First-principles data

## monoclinic Zn2Ni3La2 (C2/m, No. 12)
r2SCAN meta-GGA results
shortest Ni–Zn bond length: 2.50 Å
closest Ni–Ni contact distance: 2.51 Å
shortest La–Ni bond length: 2.89 Å

## orthorhombic ZrScNaO4 (Pmc2_1, No. 26)
r2SCAN meta-GGA results
mh* (∥ b): 1.0 m_e
m*h,a: 4.0 m_e
c-axis hole effective mass: 7.5 m_e

## orthorhombic Al2La2Si (Cmcm, No. 63)
r2SCAN meta-GGA results
La 5d PDOS at EF (states/eV/La atom): 0.62
La 4f PDOS at EF (states/eV/La atom): 0.051
Al 3p PDOS at EF (states/eV/Al atom): 0.21
Si 3p PDOS at EF (states/eV/Si atom): 0.095

## monoclinic AlPt (C2/m, No. 12)
r2SCAN meta-GGA results
Pt 5d electron count per atom (filled states): 9.1
centre of gravity of the occupied Pt 5d states with respect to the Fermi energy: -4.08 eV
Al 3p electron count per atom (filled states): 2.2
centre of gravity of the occupied Al 3p states with respect to the Fermi energy: -4.70 eV

## SrAg2Au (Cmcm)
r2SCAN meta-GGA results
average Sr Bader charge: 1.42 e
average Ag Bader charge: -0.31 e
average Au Bader charge: -0.79 e

## Sb2Se (P21/m)
r2SCAN+rVV10 results
free-carrier plasma frequency: 0.72 eV
RMS Fermi velocity: 3.72 ×10⁵ m/s
resistivity–mean free path product (ρλ): 388 ×10⁻¹⁶ Ω m²
minimum plasma frequency: 0.66 eV
Drude plasma energy (maximum over directions): 0.80 eV
figure of merit ρλ along the optimal transport axis: 310 ×10⁻¹⁶ Ω m²

## trigonal NpU2Cs3S9 (P-3m1, No. 164)
r2SCAN+rVV10 results
total magnetic moment per atom: 0.07 μ_B/atom

## orthorhombic Zn2LaSb2 (Cmcm, No. 63)
r2SCAN meta-GGA results
La 5d electron count per atom (filled states): 2.3
centre of gravity of the occupied La 5d states with respect to the Fermi energy: -2.84 eV
La 4f electron count per atom (filled states): 0.2
centre of gravity of the occupied La 4f states with respect to the Fermi energy: -1.65 eV
Zn 3d electron count per atom (filled states): 10
centre of gravity of the occupied Zn 3d states with respect to the Fermi energy: -7.88 eV